Calculated properties

2L-HfSe2 (antiparallel, AbC AcB → AbC BaC sliding), P⊥ = 8 GPa, sites bottom → top, anions uppercase by r2SCAN+rVV10 (remark: not checked against measurements) => 2D elastic coefficient C11 for an individual layer 78.9 N/m, 2D elastic coefficient C12 for an individual layer 14.5 N/m